Calculated properties

A surface N atom (bonded to H and Si, and to Ta of the adsorbate; donating an H bond to N; 0.1 Å above the adsorbate-free surface's top heavy atom) beside the adsorbed product of the step N-H* + Ta(NMe2)5 → N-Ta(NMe2)4* + HNMe2 on β-Si3N4(0001) with 6.0 NH2 and 6.0 NH per nm² (coverage 0.67 per nm²) was studied in r2SCAN on r2SCAN+rVV10 geometries (remark: the product may have lower forms), where its ground-state q_Bader(N) equals -1.75 e and its Bader charge of N with the core hole (hole charge included) equals -1.46 e.

An N atom (in C9H24HfN3; bonded to 2 C and Hf; one of 3 alike) of the adsorbed product of the step O-H* + Hf(NEtMe)4 → O-Hf(NEtMe)3* + HNEtMe on (101) face of alpha-cristobalite SiO₂ carrying 4.9 hydroxyls per square nanometre as single silanols (at a coverage of 0.61/nm²) was studied in r2SCAN on r2SCAN+rVV10 geometries (remark: the product may have lower forms), where its ground-state q_Bader(N) equals -1.29 e, its Bader charge of N with the core hole (hole charge included) equals -1.20 e, its gain in QTAIM electron population of the adsorbate due to the core hole (exaggerates the charge transfer) equals 0.12 and its full span of initial-state N 1s XPS shifts within the set of like atoms (highest − lowest) equals 0.37 eV.

An N atom (in C4H13N2Si; bonded to 2 C and Si) of reacted SiH(NMe2)3 (split into C4H13N2Si (on Al and N) and C2H6N (on Al)) on clean AlN(10-10) slab (at a coverage of 1.08/nm²) was studied in r2SCAN on r2SCAN+rVV10 geometries (remark: other products may be lower), where its ground-state q_Bader(N) equals -1.56 e, its Bader charge of N with the core hole (hole charge included) equals -1.34 e and its gain in QTAIM electron population of the adsorbate due to the core hole (exaggerates the charge transfer) equals 0.16.